DFT results

| Crystal | Space group | System | Functional | Remark | Result |
|---|---|---|---|---|---|
| CdHgZn2S4 | P3m1 | at 8 gigapascals | PBE | without LO-TO splitting | top zone-centre optical mode 371 1/cm |
| ordered In0.5Al0.5P | P3m1 | - | PBEsol | - | density 3.710 g/cc; ⟨d_NN⟩ 2.412 Å; lattice parameter a 3.999 Å; length of lattice vector c 6.586 Å; average of the 4 shortest interatomic distances from the In site 2.511 Å |
| Sc2GeSiO7 | Cm | at 4 gigapascals | LDA | - | calculated direct gap E_g,dir 4.533 eV |
| ZrMoS5 | I4mm | - | PBE | - | N(E) within ~0.2 eV of E_F 0.513 states/eV per atom |